Crystal & Symmetry & Case & Theory & Remark & Result \\
\hline
InSbSe2 & R-3m & conduction-band electrons & r2SCAN+SOC & The undoped crystal's own electrons and holes change the coefficient by 10 μV/K or more up to 10²⁰ per cm³ at 300 K, up to 10²⁰ at 600 K and up to 10²⁰ at 900 K, and the second set's often at heavier doping and lower temperature too. Those values, of which some even have their sign reversed, hang on the overlap, and on giving electrons and holes the same relaxation time. r2SCAN can close a real gap. HSE06 gives these bands no gap & max. power factor/τ (Seebeck magnitude ≥ 100 μV/K, T = 900 K) 97 ×10¹⁰ W/(m K² s) \\
AsGeP & P2_1 & conduction-band electrons & r2SCAN+SOC & The undoped crystal's own electrons and holes change the coefficient by 10 μV/K or more up to 10¹⁸ per cm³ at 900 K, and the second set's often at heavier doping and lower temperature too. Those values hang on the gap, and on giving electrons and holes the same relaxation time. r2SCAN usually makes a gap too narrow. HSE06 gives these bands a gap of 1.42 eV & max. power factor/τ (Seebeck magnitude ≥ 100 μV/K, T = 600 K) 26 ×10¹⁰ W/(m K² s); max. power factor/τ (Seebeck magnitude ≥ 100 μV/K, T = 900 K) 59 ×10¹⁰ W/(m K² s) \\
Ca2MgO3 & Immm & positive charge carriers (holes) & HSE06+SOC & - & maximum PF/τ at 300 K 13 ×10¹⁰ W/(m K² s); maximum PF/τ at 600 K 38 ×10¹⁰ W/(m K² s); maximum PF/τ at 900 K 59 ×10¹⁰ W/(m K² s) \\
F7SbZn & Imma & conduction-band electrons & r2SCAN+SOC & - & maximum PF/τ at 300 K 3.6 ×10¹⁰ W/(m K² s); maximum PF/τ at 600 K 9.6 ×10¹⁰ W/(m K² s); maximum PF/τ at 900 K 17 ×10¹⁰ W/(m K² s) \\